Ge(100)-(2×1), with one SH and one H on each dimer, and every SH on the same side of the row, N atom (in C6H18HfN3; bonded to 2 C and Hf; one of 3 alike) of the adsorbed product of the step S-H* + Hf(NMe2)4 → S-Hf(NMe2)3* + HNMe2, coverage 0.78 per nm²
functional: HSE06 ΔSCF on r2SCAN+rVV10 geometries
remark: its lab check passed, but had no case like this; the product may have lower forms
core-level N 1s binding energy (from the vacuum level of the adsorbate-free surface, calibrated to one measured line): 402.92 eV

surface reaction Ru(acac)2(CO)2* -> Ru(acac)(CO)2* + acac* on the (10-15) surface of Ru precovered with 5.9 NH per nm², 1.69 nm² cell, acac: acetylacetonate
functional: harmonic transition-state theory on rev-vdW-DF2
remark: this method missed its lab check on clean surfaces' barriers; the layer rearranges into a higher form than its reference, and a lower one may exist; the search may have missed a lower arrangement of the layer; DFT didn't follow the whole path; may be too fast, as any rise to the separated fragments isn't counted
log10 of the forward rate constant in s⁻¹ (200 °C): -2.5
log10 of the forward rate constant in s⁻¹ (300 °C): 0.6
log10 of the forward rate constant in s⁻¹ (400 °C): 2.8
log10 of the reaction probability per collision from the gas (300 °C, if the layer doesn't block it): -0.7

SiH3CH3 on Si-terminated CoSi2(111) with 5.4 preadsorbed CH3 per nm², in-plane cell area 1.12 nm²
functional: rev-vdW-DF2
remark: the surface itself rearranges
net Bader charge on the adsorbate: -0.02 e
work function change on adsorption: -0.05 eV
highest harmonic wavenumber of the adsorbate: 3023 cm-1

P adatom on bare ZrN(100)
functional: transition-state theory on RPBE with r2SCAN+rVV10's prefactor
remark: the same calculation in r2SCAN+rVV10 missed its lab check on barriers; the program warned about an electronic state
rate per path of hopping in the easiest direction (25 °C): 7.3e-08 s⁻¹
rate per path of hopping in the easiest direction (100 °C): 0.00077 s⁻¹
rate per path of hopping in the easiest direction (250 °C): 30 s⁻¹
rate per path of hopping in the easiest direction (400 °C): 11000 s⁻¹

ZrC (space group Fm-3m), dissolved K, rich limits set by the pure elements or spontaneous vacancies, ignoring other compounds
functional: DFT-r2SCAN
remark: this method missed its lab check; this route is in doubt
equilibrium activation energy of diffusion by Zr vacancies, from its most stable site (Zr-rich): 7.52 eV
equilibrium activation energy of diffusion by Zr vacancies, from its most stable site (C-rich): 6.38 eV

silicon dangling bond with three oxygen back bonds near the interface between SiO2 and Si(001) (model 4), 3.3 Å into the amorphous SiO2 from interface 1, total charge 0, reaction: Si• + H2O → Si-OH + H
functional: DFT-r2SCAN
remark: one path at one site in one model; the bonds that change differ from those named; only one step of a longer route, starting from an intermediate; not checked against measurements
energy of the final state relative to the neutral dangling bond alone and H2O in the gas: -0.65 eV

bare (10-10) surface of GaN, ordered monolayer of the thiol C7H8S (R-SH → RS* + H*, R = benzyl, H* on a surface anion)
functional: BEEF-vdW on rev-vdW-DF2 geometries
remark: this kind of calculation missed its lab check
packing density with the lowest energy per molecule (out of 2.43, 3.04 and 4.06): 2.43 molecules/nm²

reaction Ni(CH2CHCH2)2(g) → Ni(s) + 7/2 C(s) + 5/2 CH4(g)
functional: RPBE//rev-vdW-DF2
remark: this method missed its lab check, putting depositions too far uphill
electronic reaction energy: -3.27 eV
reaction free energy with each gas at 1 bar (200 °C): -4.04 eV
reaction free energy with each gas at 1 bar (300 °C): -4.18 eV
reaction free energy with each gas at 1 bar (400 °C): -4.32 eV

ordered AlSb0.5As0.5 (space group P-4m2, tetragonal), Si_Sb center, chemically ordered alloy
functional: DD-RSH-CAM
remark: spin-orbit coupling matters here, and is left out; may be too deep; this method missed its lab check
transition level above valence band (0/-1): 0.30 eV
transition level below conduction band (0/-1): 1.13 eV

free-standing (010) slab of polar orthorhombic (Pca21) ZrO2 with 6 cation layers, polar along c, 2×1 lateral cell, bare faces, 2 Gd for Zr with 1 O vacancy per 54 Å², dopants in the innermost layers
functional: PBEsol on r2SCAN+rVV10 geometries
remark: not checked against measurements; the doped film is only metastable; includes a rearrangement of a face
solution energy (taking up bixbyite Gd2O3 and giving off monoclinic ZrO2): -0.236 eV per Gd
magnitude of the change on doping in the vacuum-level step: 0.07 eV

amorphous In-Ga-Zn oxide (In:Ga:Zn = 2:1:2), In atom (bonded to 6 O; to 5 O without the defect; 2.70 Å from the defect) at interstitial H (charge -1; as a hydroxyl; nearest metals Zn at 2.6 Å, Zn at 2.7 Å, In at 2.7 Å, Ga at 3.0 Å and Zn at 3.2 Å)
functional: HSE06 on r2SCAN geometries
remark: such values missed their lab check, which had only other elements; a learned potential made the glass; it may ionize in a larger cell; metals trap two of the electrons, and in HSE06 such forms are almost never as stable as charge +1; includes a lasting rearrangement of the glass
quadrupole coupling C_Q of ¹¹⁵In: -248 MHz

ordered Hf0.5Zr0.5O2 (space group Pc, monoclinic), H_i-Ta_Hf complex, polar orthorhombic phase, Hf and Zr in alternate (001) planes, charge -1, spin 1/2, about C1 symmetry, nucleus: Ta with 1 H at 1.82 Å and 7 O at 2.01 to 2.75 Å, part of the defect and with the most spin
functional: PBEsol on HSE06 geometries
remark: transition-metal guests' couplings missed their lab check; the orbital term is left out, and may be large; the isotropic part lacks core polarization
axial ¹⁸¹Ta hyperfine coupling b (A∥ = a + 2b): 50.6 MHz